First-principles data

At the DFT (r2SCAN) level, the Ag atom at the [1-100]-axis symmetric tilt grain boundary on the (11-23) plane of hcp Ru (on the most open Ru site of the GB, 1 solute/0.83 nm²) (remark: this method missed its lab check) shows a solute binding energy relative to a substitutional site in bulk Ru, negative if bound of -1.25 eV.